DFT results

- IrY2Ge2 (001) in C2/m: r2SCAN work function 3.46 eV
- YAsP4 in P21/m: DD-r²SCANH with spin-orbit coupling computed band gap 0.78 eV
- Pd2CaSb in Pnma: r2SCAN density 7.38 g/cm³, energy above competing phases -2 meV/atom, cohesive energy 4.04 eV/atom, states at Fermi level 0.30 per eV per atom
- Ni4FeGd (130) in Cmmm: r2SCAN work function 3.86 eV
- Zn2Pr2I in P-6m2: r²SCAN+rVV10, for its lowest face surface energy 0.53 J/m², work function 3.52 eV
- Zn2HgTe3 in Cc: G0W0@r²SCAN (with r²SCAN's spin-orbit coupling added) computed least direct gap by G0W0 with spin-orbit coupling 1.30 eV, computed excess of the least direct gap over the band gap by G0W0 with spin-orbit coupling 0.00 eV
- rocksalt zirconium monoboride in Fm-3m, nonmagnetic calculation: r2SCAN energy of formation -0.44 eV per atom
- AlTi3N in P4/mbm: r2SCAN shear modulus 63 GPa, Young's modulus 169 GPa
- HgMg2Te3 in I-4m2: G0W0@r²SCAN (with r²SCAN's spin-orbit coupling added) computed least direct gap by G0W0 with spin-orbit coupling 1.96 eV, computed excess of the least direct gap over the band gap by G0W0 with spin-orbit coupling 0.00 eV
- Ag2Ga2TeS3 in C2: r²SCANh computed band gap 1.97 eV
- V12HfCa3O32 in C2/m: r²SCAN+U shear modulus 45 GPa, Young's modulus 113 GPa
- Ni7Zr2 in C2/m: r2SCAN bulk modulus 197 GPa